Sc at the Σ11 (113)[1-10] symmetric tilt grain boundary of fcc Ir, one solute atom per 0.86 nm²
functional: RPBE
remark: only its sign in r2SCAN was checked against measurements
Rice-Wang change in work of separation per solute atom, solute at its most stable site on either fracture surface (negative if embrittling): -0.53 eV

*SiF4 → *SiF3 + *F on NbSi2(10-12) (Si-terminated)
functional: optB88-vdW//rev-vdW-DF2
remark: not checked against measurements
reaction energy with each species adsorbed separately: -0.26 eV

gas-phase cleavage of Al(NH2)2⁺ into Al(NH2) and NH2 with charge retention on NH2
functional: ωB97M-V//ωB97X-D3(BJ)
remark: not checked against measurements
E_diss at 0 K: 7.10 eV

aqueous-phase scission of the silicon–oxygen bond in Si(OSiH3)(OH)F-OSiH3 (a molecular model for SiO2) by the HF2⁻ ion, 3 further explicit waters, etchant at 1 mol/L, associative path
functional: ωB97M-V/SMD//B3LYP-D4
remark: this method missed its lab check; the change with temperature is unreliable
Gibbs energy of activation at 80 °C taken as the largest increase from the reactants or any preceding minimum: 53.0 kJ mol⁻¹
log10 k (Eyring, per bond, k in s⁻¹, 80 °C, 1 M etchant): 5.0

Fd-3m Ge with [Bi_Ge] = 1.4×10²¹ cm⁻³ (3.12% of lattice sites), periodic array of neutral dopants, at the undoped r2SCAN lattice, no spin-orbit coupling, conduction band edge taken at L
functional: r²SCAN
remark: not checked against measurements
doping-induced shift of the lowest level of the split conduction band edge: -0.312 eV
spectral weight of the lowest level formed by splitting of the conduction band edge E_c: 23 %
ΔE_C on doping, 2nd-lowest sublevel of the split edge: -0.060 eV
spectral weight of the second-lowest sublevel of the split CBM: 73 %

alpha-quartz SiO2, complex of C on the O site and an interstitial H atom, in its lowest form at each charge
functional: DD-r²SCAN
remark: not checked against measurements
relaxation volume in charge state 0: 10.9 Å3

bare Ru(0001) versus amorphous SiO2 with 4.1 OH per nm², initial uptake of tricarbonyl(1,3-cyclohexadiene)ruthenium after the inhibitor (dimethylamino)trimethylsilane (100 Pa; a layer with a one-molecule gap in each cell wherever it stays), precursor at 10 Pa
functional: transition-state theory on optB88-vdW//r²SCAN+rVV10 (no better than guessing on published processes)
remark: r2SCAN+rVV10 missed its lab check on sticking probabilities; first steps on ideal surfaces, not a film's selectivity; one patch of a glass that a learned potential made; the limits are for a further step that takes 1 s or no time; the slab has a lower form; this approach missed its lab check on selectivity; uptake on Ru(0001) may be too high; uptake on SiO2 is rough
lower bound on the orders of magnitude by which uptake is faster on Ru(0001) than on SiO2 at 150 °C: 13.9
lower bound on the orders of magnitude by which uptake is faster on Ru(0001) than on SiO2 at 250 °C: 12.0
upper limit of log10 of the uptake rate on Ru(0001) over that on SiO2 at 150 °C: 18.4
upper limit of log10 of the uptake rate on Ru(0001) over that on SiO2 at 250 °C: 18.1

SiGe (space group F-43m) doped with 7.3×10²⁰ cm⁻³ P occupying 3.12% of the Ge sublattice, ordered alloy, periodic array of neutral dopants, at the undoped r2SCAN lattice, no spin-orbit coupling
functional: r²SCAN
remark: not checked against measurements
Fermi level relative to the conduction band minimum in the rigid-band model of the undoped host with the same number of electrons: 0.234 eV
DOS at the Fermi level in the rigid-band approximation (undoped host, same electron density): 4.9e+21 per eV per cm³